Calculated properties

the reaction cyclo[C(CH2CH3)(O)CHCHCHCH]* → (EtCp)* + O* on Rh(211) was studied in RPBE//rev-vdW-DF2 (remark: not checked against measurements), where its reaction energy with each species adsorbed separately equals -1.08 eV.

Within r²SCAN+rVV10//rev-vdW-DF2, cyclo[C(C(CH2)2)CCHC(CH3)CHCH]* → cyclo[C(C(CH)(CH2))CCHC(CH3)CHCH]* + H* on Ru(10-15) (remark: not checked against measurements) is found to have a reaction energy with each species adsorbed separately of -0.41 eV.

Within r²SCAN+rVV10, the reaction MoOCl4 → MoOCl3* + Cl* at a full inhibitor layer of ethanol (bound by EtOH → C2H5O* + ½ H2; 5.9 per nm²) on clean Mo(110) (1.54 nm² surface unit cell) (remark: not checked against measurements; a product has no bond to the surface, and might desorb; the inhibitors move aside, over an unknown barrier) is found to have a ΔE_rxn (separated reactants → adsorbed products) of -3.38 eV.

The reaction GaCl3(g) → GaCl2* + Cl* (dissociative adsorption) at neighbouring atoms of two dimers in one row (bare Si and bare Si) on otherwise H-saturated Si(001)(2×1) (surface cell area 2.36 nm²) was studied in RPBE//r²SCAN+rVV10 (remark: not checked against measurements), where its E(product) − E(separated reactants) equals -2.26 eV.

Within optB88-vdW//rev-vdW-DF2, the reaction CH3NH2* → CH2NH2* + H* on N/Ti-terminated TiN(100) (remark: not checked against measurements) is found to have a reaction energy with each species adsorbed separately of 0.99 eV.

Within rev-vdW-DF2//r²SCAN+rVV10, the reaction CH3* + H* → CH4(g) (recombinative desorption) at the two atoms of the upper terrace's last dimer (Si-CH3 and Ge-H) on otherwise H-covered Si(001)-2×1 with rebonded SB steps (4.73 nm² cell) (remark: not checked against measurements) is found to have a reaction energy to the separated products of 1.28 eV, a ΔE(ads. products), pre-desorption reaction energy of 1.13 eV and a desorption energy E_des (gaseous product) of 0.16 eV.

Within rev-vdW-DF2//r²SCAN+rVV10, the reaction [C2H3O2]* + Ru(dmbd)(CO)3 → [C2H3O2]Ru(dmbd)(CO)2* + CO (Ru(dmbd)(CO)3 = tricarbonyl(2,3-dimethylbutadiene)ruthenium) at a full inhibitor layer of acetic acid (bound by AcOH + OH* → C2H3O2* + H2O; 3.4 per nm²) on amorphous SiO2 with 4.1×10¹⁴ OH/cm² (1.45 nm² surface unit cell) (remark: not checked against measurements; one patch of a glass that a learned potential made; the slab has a lower form) is found to have a ΔE_rxn (separated reactants → adsorbed products) of 0.67 eV and a net reaction energy with reactants and products at infinite separation of 0.84 eV.

Within RPBE//rev-vdW-DF2, the conversion of adsorbed CH3C(CH)O and adsorbed oxygen into adsorbed CH3C(C)O and adsorbed OH on Ni(111) (remark: not checked against measurements) is found to have a reaction energy with each species adsorbed separately of 0.23 eV.